Crystal; Space group; Theory; Remark; HfZrO₄–TiZrO₄ mixing energy (P21/c endmembers as reference) [meV/atom]
HfTiZr₂O₈; P1̄, no. 2; PET-OMat-S+D3(BJ) (machine-learned potential); doubtful: the cell and its end members may not have kept one structure; 8.051